First-principles data

According to HSE, Si substituting for Ir in MoIr3 (P63/mmc) (1 in 18) has a near-Fermi-level density of states (DOS, window half-width ≈ 0.4 eV) of 0.499 states/eV per atom.

According to MS-PBEl, a substitutional Li impurity at the Hf site in rock-salt hafnium nitride (Fm3̄m) (12.5% Li substitution) has a near-Fermi-level density of states (DOS, window half-width ≈ 0.4 eV) of 0.208 states/eV per atom.

At the v2-sregTM level, a substitutional P impurity at the C site in Mn₃ZnC (Pm3̄m) (25% P substitution) shows a near-Fermi-level density of states (DOS, window half-width ≈ 0.4 eV) of 0.759 states/eV per atom, a spin polarization near EF of -38.46 %, a total magnetic moment per cell of 27.09 Bohr magnetons and a maximum local spin moment of 2.444 Bohr magnetons.

At the HSE level, NbMn₈Ru₃ (P3m1) shows a near-Fermi-level density of states (DOS, window half-width ≈ 0.4 eV) of 0.725 states/eV per atom.

At the r2SCAN+rVV10 level, CoTi₂Si₂ (P4/mbm) shows a near-Fermi-level density of states (DOS, window half-width ≈ 0.4 eV) of 0.462 states/eV per atom.

According to r2SCAN+rVV10, Pd₂PtAl (P4/mmm) has a near-Fermi-level density of states (DOS, window half-width ≈ 0.4 eV) of 0.700 states/eV per atom.

According to optB88-vdW, Ti₃WCo₂ (P4/mmm) has a near-Fermi-level density of states (DOS, window half-width ≈ 0.4 eV) of 0.975 states/eV per atom.

According to GGA-PBEsol, La₆Pd₉Au₃Si₂Sb₁₀ (P1) (middle dopant pair) has a near-Fermi-level density of states (DOS, window half-width ≈ 0.4 eV) of 0.363 states/eV per atom.

According to OFR2, a substitutional Pb impurity at the Pt site in fluorite-type PtIn₂ (1 in every 8 substituted) has a near-Fermi-level density of states (DOS, window half-width ≈ 0.4 eV) of 0.378 states/eV per atom.

According to SCAN+rVV10, AuSb2F12 (P-1) has a near-Fermi-level density of states (DOS, window half-width ≈ 0.4 eV) of 0.181 states/eV per atom.

At the LDA level, a substitutional As impurity at the P site in MgPt₅P (P4/mmm) (1 in every 4 substituted) shows a near-Fermi-level density of states (DOS, window half-width ≈ 0.4 eV) of 0.428 states/eV per atom.

At the HISS level, a neutral Ti-on-Mo antisite (site 1 of 3) in Zr2TiMo3N6 (P312) (36-atom cell) shows a near-Fermi-level density of states (DOS, window half-width ≈ 0.4 eV) of 0.224 states/eV per atom.

At the HSE level, Au2Zn2In (I4/mmm) shows a near-Fermi-level density of states (DOS, window half-width ≈ 0.4 eV) of 0.279 states/eV per atom.

At the LDA level, Ni₄GeSi (P4mm) shows a near-Fermi-level density of states (DOS, window half-width ≈ 0.4 eV) of 0.309 states/eV per atom.

According to GGA-PBEsol, a neutral Bi-on-Li antisite in LiRuBi₂O₆ (P2₁/c) (periodic cell with 40 atoms) (remark: not the ground state; doubtful: the moment doesn't fit the electron count, so bands are partly filled on this k-mesh) has a near-Fermi-level density of states (DOS, window half-width ≈ 0.4 eV) of 0.360 states/eV per atom, a spin polarization near EF of -30.71 %, a total magnetic moment per cell of 9.235 Bohr magnetons and a maximum local spin moment of 1.247 Bohr magnetons.

At the r2SCAN+rVV10 level, a neutral Co vacancy (site 1 of 2) in Co4B3 (C2/c) (42-atom cell) shows a near-Fermi-level density of states (DOS, window half-width ≈ 0.4 eV) of 0.608 states/eV per atom, a spin polarization near EF of -39.62 %, a total magnetic moment per cell of 21.16 Bohr magnetons and a maximum local spin moment of 1.253 Bohr magnetons.